AlGaN<sub>2</sub>(0001)–Yb<sub>3</sub>Si<sub>5</sub> interface by r2SCAN with HSE06 band edges (remark: this method failed its lab check) => n-type barrier height 1.67 eV, p-type barrier height 2.52 eV
interface between Ba(110) and KCl(001) by r2SCAN+rVV10 with HSE06 band edges => n-type barrier height 0.63 eV
tetragonal RuO<sub>2</sub>(100) on cubic TmNiSb(110) by r2SCAN+rVV10 with HSE06 band edges (remark: this method failed a lab check: a barrier's change between two metals on one substrate; 4f levels left out) => n-type barrier height 0.32 eV, p-type barrier height 0.06 eV
tetragonal YB<sub>4</sub>(100) on tetragonal AgInS<sub>2</sub>(101) by r2SCAN+rVV10 with HSE06 band edges (remark: this method failed a lab check: a barrier's change between two metals on one substrate) => n-type barrier height 0.05 eV, p-type barrier height 1.41 eV